Calculated properties

optB88-vdW//rev-vdW-DF2 gives the reaction Ru(cod)(CO)2* → Ru(CO)2* + cod* on Ru(0001) (cod: 1,5-cyclooctadiene) (remark: the same calculation in rev-vdW-DF2 missed its lab check; a much lower path may exist; DFT didn't follow the whole path; the saddle is mainly another motion than the bond's breaking) an activation energy from the adsorbed reactant of 1.85 eV.